Computed values

orthorhombic Hf(SO4)2 (hafnium(IV) sulfate) [No. 62]; r2SCAN; highest phonon frequency ω_max: 1364 cm⁻¹; highest longitudinal-optic mode frequency at the Brillouin zone centre: 1364 cm⁻¹; average phonon wavenumber: 526 cm⁻¹; first-moment Debye temperature: 1010 K; max. phononic bandgap width: 366 cm⁻¹; energy of zero-point lattice vibrations: 97.9 meV per atom
Mg2ZnTe3 [Cc]; r2SCAN+rVV10; highest phonon frequency ω_max: 286 cm⁻¹; highest longitudinal-optic mode frequency at the Brillouin zone centre: 286 cm⁻¹; average phonon wavenumber: 149 cm⁻¹; first-moment Debye temperature: 287 K; max. phononic bandgap width: 59 cm⁻¹; energy of zero-point lattice vibrations: 27.8 meV per atom
orthorhombic MnCrSb2O8 [No. 65]; r2SCAN+U; highest phonon frequency ω_max: 792 cm⁻¹; highest longitudinal-optic mode frequency at the Brillouin zone centre: 779 cm⁻¹; average phonon wavenumber: 407 cm⁻¹; first-moment Debye temperature: 782 K; max. phononic bandgap width: 18 cm⁻¹; energy of zero-point lattice vibrations: 75.8 meV per atom
monoclinic Ba4TeSeI2 [No. 10]; r2SCAN+rVV10; highest phonon frequency ω_max: 134 cm⁻¹; average phonon wavenumber: 85 cm⁻¹; first-moment Debye temperature: 163 K; max. phononic bandgap width: 0 cm⁻¹; energy of zero-point lattice vibrations: 15.8 meV per atom; constant-volume specific heat capacity at 298 K: 0.195 J/g·K
orthorhombic InSbSe3 [No. 62]; r2SCAN+rVV10; highest phonon frequency ω_max: 223 cm⁻¹; average phonon wavenumber: 123 cm⁻¹; first-moment Debye temperature: 236 K; max. phononic bandgap width: 0 cm⁻¹; energy of zero-point lattice vibrations: 22.9 meV per atom; constant-volume specific heat capacity at 298 K: 0.254 J/g·K
orthorhombic BaCaZnP2 (barium calcium zinc phosphide) [No. 36]; r2SCAN+rVV10; highest phonon frequency ω_max: 341 cm⁻¹; highest longitudinal-optic mode frequency at the Brillouin zone centre: 341 cm⁻¹; average phonon wavenumber: 171 cm⁻¹; first-moment Debye temperature: 328 K; max. phononic bandgap width: 0 cm⁻¹; energy of zero-point lattice vibrations: 31.8 meV per atom
rhombohedral LiSr3SbO6 [No. 167]; r2SCAN; highest phonon frequency ω_max: 680 cm⁻¹; highest longitudinal-optic mode frequency at the Brillouin zone centre: 678 cm⁻¹; average phonon wavenumber: 295 cm⁻¹; first-moment Debye temperature: 566 K; max. phononic bandgap width: 52 cm⁻¹; energy of zero-point lattice vibrations: 54.9 meV per atom
La6IrO12 [R-3]; r2SCAN; highest phonon frequency ω_max: 675 cm⁻¹; average phonon wavenumber: 284 cm⁻¹; first-moment Debye temperature: 544 K; max. phononic bandgap width: 43 cm⁻¹; energy of zero-point lattice vibrations: 52.8 meV per atom; constant-volume specific heat capacity at 298 K: 0.325 J/g·K